Calculated properties

1. bare, unpassivated (100) TiN, surface Ti atom (bonded to H and 5 N; 0.1 Å below the adsorbate-free surface's top heavy atom; one of 2 alike) beside intact adsorbed Si2H6, surface coverage 0.86 nm⁻²: r²SCAN ΔSCF on r²SCAN+rVV10 geometries (remark: its lab check passed, but had no case like this) core-level Ti 2p3/2 binding-energy shift (relative to the substrate's own line) 0.08 eV, initial-state part of the Ti 2p3/2 shift (relative to the substrate's own line) 0.15 eV, final-state (screening) part of the Ti 2p3/2 shift (relative to the substrate's own line) -0.07 eV
2. clean C54 TiSi₂(001) surface, surface Ti atom (bonded to 8 Si, and to Cl of the adsorbate; 0.1 Å above the adsorbate-free surface's top heavy atom) beside reacted SiMe3Cl (split into C3H9Si (on Si and Ti) and Cl (on Ti)), surface coverage 0.64 nm⁻²: r²SCAN ΔSCF on r²SCAN+rVV10 geometries (remark: its lab check passed, but had no case like this; the thin slab distorts; the surface is metastable, as it has a lower form; other products may be lower) core-level Ti 2p3/2 binding-energy shift (relative to the substrate's own line) 0.94 eV, initial-state part of the Ti 2p3/2 shift (relative to the substrate's own line) 1.26 eV, final-state (screening) part of the Ti 2p3/2 shift (relative to the substrate's own line) -0.32 eV